First-principles data

| Formula | Symmetry | Functional | Result | observed |
|---|---|---|---|---|
| 6H-SiC | P63mc, hexagonal | hybrid DFT (HSE06) | electronic part of the relative permittivity (ε_el) 6.44; min. optical phonon freq. (Γ point) 146 cm-1; wavenumber of the highest vibrational mode at the Brillouin zone center with TO–LO splitting 994 cm-1 | electronic permittivity 6.52 (6H) |
| TiNiLa2O6 | P21/m, monoclinic | HSE06, on the structure from r2SCAN+U | electronic part of the relative permittivity (ε_el) 4.90 | - |
| SrB2O4 | Pbcn, orthorhombic | DFT (r2SCAN) | electronic part of the relative permittivity (ε_el) 2.64; min. optical phonon freq. (Γ point) 50 cm-1; wavenumber of the highest vibrational mode at the Brillouin zone center with TO–LO splitting 1594 cm-1 | - |
| GeB2As4O11 | C2 | hybrid DFT (HSE06) | electronic part of the relative permittivity (ε_el) 2.04; min. optical phonon freq. (Γ point) 5 cm-1; wavenumber of the highest vibrational mode at the Brillouin zone center with TO–LO splitting 1443 cm-1 | - |
| TaFeO4 | P21/c, monoclinic | HSE06, on the structure from r2SCAN+U | electronic part of the relative permittivity (ε_el) 5.32 | - |
| Ti4Zr2BaO13 | C2/m, monoclinic | r2SCANh | electronic part of the relative permittivity (ε_el) 4.39; min. optical phonon freq. (Γ point) -146 cm-1; wavenumber of the highest vibrational mode at the Brillouin zone center with TO–LO splitting 1043 cm-1 | - |
| La2BaO4 | Fd-3m, cubic | DFT (r2SCAN) | electronic part of the relative permittivity (ε_el) 3.72; min. optical phonon freq. (Γ point) 69 cm-1; wavenumber of the highest vibrational mode at the Brillouin zone center with TO–LO splitting 492 cm-1; mean infrared-active phonon frequency 190 cm-1 | - |
| Rb3HgO(PO4) | Cm | DFT (r2SCAN) | electronic part of the relative permittivity (ε_el) 2.32; min. optical phonon freq. (Γ point) 30 cm-1; wavenumber of the highest vibrational mode at the Brillouin zone center with TO–LO splitting 1101 cm-1 | - |